gaseous SeI2, name: selenium diiodide by ωB97X-D3(BJ) => Se(center)–I(ligand) distance 2.475 Å, I–Se–I valence angle 101 degrees
gas-phase dissociation HfBr(NMe2) → HfBr + NMe2 by CCSD(T)//ωB97X-D3(BJ) (remark: not checked against measurements; the spin-orbit correction may lower a closed shell slightly too much) => bond dissociation energy (BDE) at 0 K 4.21 eV
gas-phase dissociative electron attachment e⁻ + pyridazine → C4H3N2 (SMILES [c]1ccnnc1) + H⁻ by B2GP-PLYP-D3(BJ)//ωB97X-D3(BJ) (remark: not checked against measurements) => thermodynamic threshold energy at 0 K 4.26 eV
3C-SiC, V_{C}–P_{Si} center, most stable configuration of each charge state by DD-r²SCAN (remark: not checked against measurements) => defect relaxation volume in charge state +1 at EF = E_VBM -2.1 Å3, defect relaxation volume in charge state +1 at EF = E_CBM -2.4 Å3, linear strain dependence of the formation energy under in-plane biaxial tension on (001), defect charge +1, Fermi level pinned at the valence band edge 41 meV/%, strain derivative of the defect formation energy for uniaxial stress along [110] (tensile strain positive), charge state +1, EF at the VBM, minimum over defect orientations -64 meV/%, maximum strain derivative of the defect formation energy over orientations, uniaxial tension along [110], charge state +1, Fermi level at the VBM 108 meV/%